1. Ta4ZnPbC2 (tantalum zinc lead carbide) [No. 187]: mBEEF density of states within about 0.2 eV of the Fermi level 0.471 states/eV per atom
2. Cd4HgSe2Te3 [R3m]: r²SCAN energy of formation -0.54 eV per atom
3. Al3As3InP [No. 25], uniaxially strained by -1.6% along [001]: PBEsol volume 23.3 Å³ per atom
4. Ag5In4 [I4/mmm]: PET-OMAD-S (machine-learned potential) volume 19.3 Å³ per atom